Simulation summary

Crystal, Symmetry, Case, Functional, Remark, Result
trigonal KAgPbF6, P312, -, r2SCAN+SOC, -, ΔEf -2.12 eV/atom
Nb5Ru, P4/mmm, -0.8% uniaxial strain along [100], hybrid DFT (HSE06), without LO-TO splitting, highest Γ-point phonon frequency 253 cm-1
tetragonal PtCuAl6, P4/mmm, -, OFR2, -, V/N 14.7 Å^3/atom
orthorhombic TiTaWAl, Pmmm, -, DFT (r2SCAN), -, density 11.20 g/cm3; mean nearest-neighbour (NN) spacing 2.748 Å; unit-cell edge length a 3.491 Å; lattice constant b 4.246 Å; unit-cell parameter c 4.396 Å; average W-site bond length (14 nearest neighbors) 2.959 Å